Simulation summary

La-Ni-Cu compound La₃NiCu₃ (P-1), substitutional Pt on the Cu site (Pt_Cu) (next to 2 Cu), substituted fraction x = 1/12 by DFT (PBEsol) => electronic density of states near the Fermi level (within about 0.4 eV) 0.761 states/eV per atom
La-Co-Zn-Bi compound La₂CoZnBi (P4/mmm), neutral Zn-on-Bi antisite defect (Zn_Bi), supercell of 30 atoms by DFT (r2SCAN) => electronic density of states near the Fermi level (within about 0.4 eV) 0.463 states/eV per atom
NbMo₃S₂Se₆ (P3m1) by rMS-RPBEl => electronic density of states near the Fermi level (within about 0.4 eV) 0.232 states/eV per atom
Sr-Mg-Ag compound Sr₃MgAg₈ (Cm) by optB88-vdW => electronic density of states near the Fermi level (within about 0.4 eV) 0.504 states/eV per atom
Nb2CN (P-6m2), Cl substituting for C, 1 in 8 by HSE03 => electronic density of states near the Fermi level (within about 0.4 eV) 0.296 states/eV per atom
strontium platinum nickel antimonide Sr₂PtNi₃Sb₄ (P-4m2), neutral Sb-on-Ni antisite defect (Sb_Ni) (5-fold site), supercell of 30 atoms by WC => electronic density of states near the Fermi level (within about 0.4 eV) 0.480 states/eV per atom
hafnium silicide Hf₃Si₂ (P4/mbm), substitutional Pd on the Si site (Pd_Si), substituted fraction x = 1/12 by mBEEF => electronic density of states near the Fermi level (within about 0.4 eV) 0.700 states/eV per atom
Zr5Ge3 (P63/mcm), Ta substituting for Zr (15-fold site), 10% Ta by r2SCAN+SOC => electronic density of states near the Fermi level (within about 0.4 eV) 0.555 states/eV per atom
Ta₂Nb₄C₃N₃ (P-3m1), substitutional S on the N site (S_N) (next to 6 Ta), substituted fraction x = 1/12 by HISS => electronic density of states near the Fermi level (within about 0.4 eV) 0.234 states/eV per atom
ZrNi₃Ge₂Si₂ (Pm), neutral Ge monovacancy (V_Ge) (10-fold site), supercell of 32 atoms by hybrid DFT (HSE06) => electronic density of states near the Fermi level (within about 0.4 eV) 0.284 states/eV per atom
Ru-Cu-Al compound RuCu₃Al₆ (P3m1), neutral Al monovacancy (V_Al) (site 3 of 6), supercell of 30 atoms by DFT (PBEsol) => electronic density of states near the Fermi level (within about 0.4 eV) 0.302 states/eV per atom
Sn3Si7 (Imm2) by HISS => electronic density of states near the Fermi level (within about 0.4 eV) 0.045 states/eV per atom
La8AsP3Te4 (R-3m), neutral P interstitial, 32-atom cell by DFT (LDA) => electronic density of states near the Fermi level (within about 0.4 eV) 0.375 states/eV per atom
indium bismuth selenide InBi₄Se₇ (P-3m1), neutral In interstitial (Inᵢ), supercell of 36 atoms by r2SCAN+D3(BJ) => electronic density of states near the Fermi level (within about 0.4 eV) 0.251 states/eV per atom
lithium iron lead oxide LiFePb₂O₆ (C2/c) by DFT (PBEsol) (remark: not the ground state) => electronic density of states near the Fermi level (within about 0.4 eV) 0.188 states/eV per atom, spin polarisation in the vicinity of the Fermi level 35.93 %, Voigt–Reuss–Hill shear modulus 26.11 GPa, E_VRH 71.75 GPa, largest local magnetic moment (spin contribution) 3.768 Bohr magnetons, Poisson's ratio (Hill) 0.374
Sc₅GeS₅ (C2/m) by HSE12s => electronic density of states near the Fermi level (within about 0.4 eV) 0.184 states/eV per atom
C40 TiSi2 (P6222), Cd substituting for Si, 16.7% Cd by SOGGA => electronic density of states near the Fermi level (within about 0.4 eV) 0.666 states/eV per atom
Ta2MoCo8Ni (P3m1) by DFT (r2SCAN) => electronic density of states near the Fermi level (within about 0.4 eV) 1.133 states/eV per atom, spin polarisation in the vicinity of the Fermi level -23.75 %, largest local magnetic moment (spin contribution) 1.546 Bohr magnetons
Sc₁₂SbAsSe₁₀ (C2/m) by DFT (r2SCAN) => electronic density of states near the Fermi level (within about 0.4 eV) 0.574 states/eV per atom, energy of mixing ΔE_mix (reference states: Sc₆AsSe₅ and Sc₆SbSe₅, both in space group C2/m) 2.433 meV/atom
Nb-V-Al compound NbVAl₆ (P4/mmm), neutral Al monovacancy (v_Al) (next to 8 Al, 2 Nb and 2 V), supercell of 32 atoms by DFT (r2SCAN) => electronic density of states near the Fermi level (within about 0.4 eV) 0.411 states/eV per atom
TaWMo2Co12 (P-6m2), V substituting for Mo, 1 in 6 by DFT (r2SCAN) (remark: doubtful) => electronic density of states near the Fermi level (within about 0.4 eV) 0.630 states/eV per atom, spin polarisation in the vicinity of the Fermi level -10.94 %, net spin magnetisation per cell 17.2 Bohr magnetons, largest local magnetic moment (spin contribution) 1.078 Bohr magnetons
V-W-Rh compound VWRh₆ (P-6m2), neutral Rh monovacancy (v_Rh) (site 1 of 2), supercell of 24 atoms by hybrid DFT (HSE06) => electronic density of states near the Fermi level (within about 0.4 eV) 0.528 states/eV per atom
molybdenum mononitride (MoN) (P6₃/mmc), substitutional Sr on the Mo site (Sr_Mo) (site 1 of 2), substituted fraction x = 1/16 by vdW-DF-cx => electronic density of states near the Fermi level (within about 0.4 eV) 0.400 states/eV per atom
Sc₂Al₃SiGe (Cm) by r2SCAN+SOC => electronic density of states near the Fermi level (within about 0.4 eV) 0.290 states/eV per atom
Y-Ni-Zn compound Y₂NiZn (Fm-3m) by DFT (r2SCAN) => electronic density of states near the Fermi level (within about 0.4 eV) 0.644 states/eV per atom
gold silver telluride Au₂AgTe₄ (C2/c), neutral N in an interstitial position (Nᵢ), supercell of 28 atoms by HISS => electronic density of states near the Fermi level (within about 0.4 eV) 0.298 states/eV per atom
ordered FeIrMnAl₀.₂₅Ga₀.₇₅ (P-43m) by DFT (r2SCAN) => electronic density of states near the Fermi level (within about 0.4 eV) 0.662 states/eV per atom, spin polarisation in the vicinity of the Fermi level -48.97 %, maximum phonon frequency at Γ (simulation cell) 330.6 cm-1, largest local magnetic moment (spin contribution) 3.661 Bohr magnetons, local orbital moment on the most magnetic species 0.050 Bohr magnetons, energy of mixing ΔE_mix (reference states: FeIrMnGa and FeIrMnAl, both in space group F-43m) -1.889 meV/atom
titanium tantalum germanide Ti₂TaGe (P4/mmm), substitutional In on the Ge site (In_Ge), substituted fraction x = 1/8 by r2SCAN+SOC => electronic density of states near the Fermi level (within about 0.4 eV) 0.800 states/eV per atom
Y5Hf3N8 (R-3m), neutral Y vacancy (site 1 of 3), 32-atom cell by DFT (r2SCAN) => electronic density of states near the Fermi level (within about 0.4 eV) 0.129 states/eV per atom
barium rhodium boride Ba₃Rh₇B₂ (C2/m), neutral Rh monovacancy (V_Rh) (6-fold site), supercell of 36 atoms by hybrid DFT (HSE06) => electronic density of states near the Fermi level (within about 0.4 eV) 0.451 states/eV per atom
Ti-Pd compound TiPd₇ (C2/m) by DFT (PBEsol) (remark: doubtful: it relaxed to a cell whose proportions differ from the given one's by over 8%) => electronic density of states near the Fermi level (within about 0.4 eV) 0.872 states/eV per atom
Mg-Sc-Cu compound MgSc₆Cu₅ (Cmmm), neutral Cu monovacancy (V_Cu) (site 3 of 3), supercell of 36 atoms by r2SCAN+D3(BJ) => electronic density of states near the Fermi level (within about 0.4 eV) 0.752 states/eV per atom